Computed values

At the RPBE ΔSCF on r²SCAN+rVV10 geometries level, a surface Ti atom (bonded to 6 Si, and to F and N of the adsorbate; 0.1 Å above the adsorbate-free surface's top heavy atom) beside reacted NF3 (split into N (on Si and Ti), F (on Si) and 2 × F (on Ti)) on clean C54-TiSi₂(001) slab (coverage 0.64 × 10¹⁴ cm⁻²) (remark: its lab check passed, but had no case like this; the thin slab distorts; the surface is metastable, as it has a lower form; its calibration, in a metal, may not carry over; other products may be lower) shows a core-level Ti 2p3/2 binding energy (from the Fermi level, calibrated to one measured line) of 454.61 eV.
At the PBEsol ΔSCF on r²SCAN+rVV10 geometries level, a surface Ti atom (bonded to 5 N, and to O of the adsorbate; 0.5 Å above the adsorbate-free surface's top heavy atom; one of 3 alike) beside reacted O3 (split into 3 × O (on Ti)) on clean TiN(100) (coverage 0.86 × 10¹⁴ cm⁻²) (remark: its lab check passed, but had no case like this; its calibration, in a metal, may not carry over; other products may be lower) shows a core-level Ti 2p3/2 binding energy (from the Fermi level, calibrated to one measured line) of 454.76 eV.